DFT results

Q: What does r²SCAN give for hexagonal Ga6Au2LaBa3 in P6/mmm?
A: The volume is 27.5 Å³/atom.

Q: What does r²SCAN+U give for orthorhombic Ni2ZnSrF8 in Cmmm?
A: The volume is 13.1 Å³/atom.

Q: What does r²SCAN give for monoclinic Pt2SrGeSb in P21/m?
A: The volume is 21.5 Å³/atom.

Q: What does r²SCAN+rVV10 give for Li2HfBr6 in P-31m?
A: The volume is 26.4 Å³/atom.

Task: estimate the r²SCAN+rVV10 result for orthorhombic PdLa2As in Cmcm.
Answer: volume 27.7 Å³/atom

Q: What does r²SCAN give for tetragonal InRu5Ta4 in P4/mmm?
A: The volume is 15.9 Å³/atom.

Q: What does r²SCAN give for tetragonal ScCsO2 in I-42d?
A: The volume is 20.7 Å³/atom.

Q: What does r²SCAN give for tetragonal Al8Ge in I4/mmm?
A: The volume is 16.1 Å³/atom.